According to r²SCAN+rVV10 with HSE06 band edges, the rhombohedral Ba₃Nb₂O₈(0001)/monoclinic NiPS₃(001) heterointerface has a valence-band offset (Ba₃Nb₂O₈ minus NiPS₃) of 1.07 eV and a conduction-band offset (Ba₃Nb₂O₈ minus NiPS₃) of 4.27 eV.
At the r²SCAN with HSE06's opening level, amorphous SiO2/largely crystalline HfO2 with an oxide layer of 75% Y and 25% Eu (remark: a learned potential made the glass; 4f levels left out) shows a theoretical energy gap of the slab of 5.023 eV.
At the r²SCAN with HSE06 band edges level, ScPt on a c-BN(001) substrate (remark: this method failed its lab check) shows an n-type Schottky barrier of 3.13 eV and a p-type Schottky barrier of 2.66 eV.
According to r²SCAN+rVV10, hexagonal Sc₂O₂S(0001) deposited on tetragonal Cu₂ZnSiTe₄(001) has an interface separation energy of 0.44 J/m2, a minimum interfacial distance of 1.99 Å and an interface dipole of -0.77 eV.
According to r²SCAN+rVV10, hexagonal Be(101̄0) deposited on triclinic HfZrO₄(101) [baddeleyite (-101)] has a minimum interfacial distance of 1.62 Å and an interface dipole of 1.30 eV.
According to r²SCAN+rVV10 with HSE06 band edges, the tetragonal Cu₂CdSiTe₄(001)/trigonal Te(101̄0) heterointerface has a valence-band offset (Cu₂CdSiTe₄ minus Te) of 0.15 eV and a conduction-band offset (Cu₂CdSiTe₄ minus Te) of 0.87 eV.
According to r²SCAN+rVV10, the KBr(001)/Ir(001) interface (remark: this method failed a lab check: a work of adhesion's change between two substrates) has a work of interfacial separation per unit area of 0.61 J/m2, a work of adhesion Wad (at most 2γ_metal) of 0.61 J/m2 and a wetting angle θ of 146 degrees.
According to r²SCAN+rVV10, tetragonal HfH₂(112) deposited on cubic TiCoSb(110) has a minimum interfacial distance of 2.20 Å and an interface dipole of -0.87 eV.